At the ωB97M-V/SMD//B3LYP-D4 level, Ge–Ge bond scission by OH⁻ in water for the germanium model cluster GeH₂(GeH₃)–GeH₃ (no further explicit solvent waters, etchant at 1 M, associative pathway) (remark: this method missed its lab check; with so few waters the separated reactants lie too high, so the etchant seems too reactive) shows a Gibbs free energy change from the separated reactants to the product complex at 25 °C of 29.2 kJ mol⁻¹.

At the r²SCAN-D4/SMD//B3LYP-D4 level, the breaking of the Hf-O bond in a cluster model of HfO₂, Hf(OH)₃-OHf(OH)₃, on reaction with HF in the aqueous phase (4 extra explicit H2O, [etchant] = 1 M, incoming ligand coordinates to the metal first) (remark: this method missed its lab check; includes the metal's uptake of water; the metal may hold too few waters; forms with a further bridge, which can be much lower, were left out) shows a Gibbs free energy change from the separated reactants to the product complex at 25 °C of -135.3 kJ mol⁻¹.

According to PBE0-D3(BJ)/SMD//B3LYP-D4, the aqueous cleavage of the Si-Si bond of Si(OH)3-Si(SiH3)2GeH3 (a cluster model of SiGe) by HF2⁻ (3 further explicit waters, etchant at 1 mol/L, associative path) (remark: this method missed its lab check) has a Gibbs free energy change from the separated reactants to the product complex at 25 °C of -77.0 kJ mol⁻¹.

At the r²SCAN-D4/SMD//B3LYP-D4 level, aqueous Hf-O scission with HF₂⁻ as the etching species (Hf(OH)₃-OHf(OH)₃ cluster for HfO₂) (4 extra explicit H2O, [etchant] = 1 M, incoming ligand coordinates to the metal first) (remark: this method missed its lab check; includes the metal's uptake of water; the metal may hold too few waters; forms with a further bridge, which can be much lower, were left out) shows a Gibbs free energy change from the separated reactants to the product complex at 25 °C of -163.5 kJ mol⁻¹.

At the r²SCAN-D4/SMD//B3LYP-D4 level, the aqueous cleavage of the Si-O bond of SiF3-OSi(OH)3 (a cluster model of SiO2) by H3PO4 (1 further explicit water, etchant at 1 mol/L, associative path) (remark: this method missed its lab check) shows a Gibbs free energy change from the separated reactants to the product complex at 25 °C of 22.9 kJ mol⁻¹.

At the PBE0-D3(BJ)/SMD//B3LYP-D4 level, aqueous-phase rupture of the Si–O linkage in Si(OSiH₃)(OH)₂-OH, a cluster mimicking SiO₂, by HF₂⁻ in the presence of NH₄⁺ (3 extra explicit H2O, [preassociated etchant] = 1 M, associative mechanism) (remark: this method missed its lab check) shows a Gibbs free energy change from the separated reactants to the product complex at 25 °C of 3.8 kJ mol⁻¹.

At the r²SCAN-D4/SMD//B3LYP-D4 level, the NH₃-assisted Si(OH)₃-NHSi(OH)₃ + H2O reaction (aqueous Si–N cleavage, silicon nitride cluster model) (extra explicit waters: 3, etchant: 1 M, mechanism: associative) (remark: this method missed its lab check) shows a Gibbs free energy change from the separated reactants to the product complex at 25 °C of -34.6 kJ mol⁻¹.

At the PBE0-D3(BJ)/SMD//B3LYP-D4 level, the aqueous cleavage of the B-N bond of B(NH2)2-NHB(NH2)2 (a cluster model of boron nitride) by F⁻ (3 further explicit waters, etchant at 1 mol/L, associative path) (remark: this method missed its lab check) shows a Gibbs free energy change from the separated reactants to the product complex at 25 °C of 47.9 kJ mol⁻¹.

At the DLPNO-CCSD(T)/CBS//B3LYP-D4 plus ωB97M-V/SMD solvation level, the breaking of the Si-O bond in a cluster model of SiO₂, SiF₃-OSiH₃, on reaction with HF in the aqueous phase (extra explicit waters: 4, etchant: 1 M, mechanism: associative) (remark: this method missed its lab check) shows a Gibbs free energy change from the separated reactants to the product complex at 25 °C of 5.0 kJ mol⁻¹.